Computed values

At the HSE06 hybrid DFT level, a pair made of the Hf vacancy and the O vacancy (VHf–VO) in m-HfO2 (charge -3, spin 1/2, on the O site with 3 Hf at a mean 2.08 Å, about C1 symmetry, nucleus: O with 4 Hf at 2.10 to 2.27 Å, 2.1 Å from the atom with the most spin) (remark: the sign means little, as η is near 1) shows a CQ(¹⁷O) of -0.85 MHz and a η_EFG of 0.94.

At the r²SCAN ΔSCF level, an O atom (neighbours Ga at 1.81 Å (which has 4 O), Ga at 1.86 Å (4 O), In at 2.08 Å (5 O)) in low-density amorphous InGaZnO4 (4.75 g/cm³) (pristine, quenched model 4) (remark: not checked against measurements; a learned potential made the glass) shows a ΔEB(O 1s) with respect to the pristine-film O average of 0.51 eV.

At the RPBE level, regular In-O bonding site near the all-amorphous interface of Al2O3 on InGaZn4O7 (2.0 Å into the amorphous InGaZn4O7 from interface 2, total charge 0, reaction: In-O + H2O → In-OH + H-O) (remark: one path at one site in one model; more than one step, with one saddle converged; not checked against measurements) shows an ETS − E(site⁰) − E(H2O, gas) of 2.15 eV.

At the rev-vdW-DF2 level, CH3CHNCH3 adsorbed on Ru(10-11) (remark: this method missed its lab check on binding energies) shows a harmonic Gibbs free energy of adsorption at 10 Pa and 200 °C of -0.91 eV, a harmonic Gibbs free energy of adsorption at 10 Pa and 300 °C of -0.62 eV and a harmonic Gibbs free energy of adsorption at 10 Pa and 400 °C of -0.33 eV.